Simulation summary

rev-vdW-DF2 run on CH3CH(CH3)OH adsorbed on the Ru(0001) surface finished: d_min(O–Ru), adsorbate O to surface Ru = 2.26 angstrom, d_C–C of the adsorbed species = 1.51 angstrom, r(C–O) within the adsorbate = 1.47 angstrom